m-ZrO2, (Ge_Zr–Ga_Zr) defect complex, charge 0, spin 1/2, about C1 symmetry, nucleus: Zr with 7 O at 2.02 to 2.37 Å, 2.37 Å from the atom with the most spin by PBEsol on HSE06 geometries (remark: a lower, rearranged state exists; the isotropic part lacks core polarization) => Zr-91 spin-dipolar hyperfine constant A_dip (A∥ = A_iso + 2A_dip) -2.27 MHz